First-principles data

DFT (r2SCAN) predicts that a Pt1 Ta1 Zn2(110) slab (space group P4mm, tetragonal) (4.0 Å film) has a work function φ of 4.42 eV.

HISS gives the (11-20) surface of La5NS4 (space group R-3m) (7.9 Å film) a work function φ of 2.07 eV.

DFT (r2SCAN) gives a Ge2 In3 Mg3 Ni1(10-10) slab (space group P-62m, hexagonal) (18.8 Å film) a work function φ of 4.00 eV.

mTASK predicts that an Al2 B1 Ga1 N4(100) slab (space group I-4, tetragonal) (6.3 Å film) (remark: doubtful: a missing or small moment may come from starting with too little spin, or none) has a work function φ of 5.64 eV.

DFT (r2SCAN) predicts that an Ag1 Cu2 Pt1(11-20) slab (space group R-3m, rhombohedral) (6.8 Å film) has a work function φ of 4.44 eV.

DFT (PBEsol) gives an Au2 Pd1 Zn3 Zr3(10-10) slab (space group P-62m, hexagonal) (6.4 Å film) a work function φ of 4.10 eV.

hybrid DFT (HSE06) predicts that an Au1 Bi1 Pd2(110) slab (space group Fm-3m, cubic) (9.3 Å film) has a work function φ of 4.65 eV.

DFT (PBEsol) gives a bismuth dopant on a tellurium site (site 3 of 4) in a sheet of Hf5 Se6 Te4 (1 in 8) a work function φ of 5.02 eV.